Calculated properties

crystal & space group & system & theory & result \\
\hline
CaCN$_{2}$ & P6$_{3}$/mmc & - & r²SCAN & calculated smallest direct gap 3.963 eV \\
V$_{3}$Mo$_{5}$ & P4/mmm & at 4 GPa & PBEsol & lowest optical phonon at the zone centre (negative if imaginary) 71.90 cm⁻¹ \\